Calculated properties

r2SCAN+rVV10 run on tetragonal YPO4 finished: E_f = -3.35 eV/atom
PBEsol+DMFT at 600 K with a fixed double counting run on Co12Ni10PtB6 in Fm-3m, double counting: fixed, bands: pbesol, kelvin: 600 finished: magnetic-ion share of the DMFT DOS at the gap edge where that share is smaller (0 if gapless or if a wide band sets the gap) = 0.00 %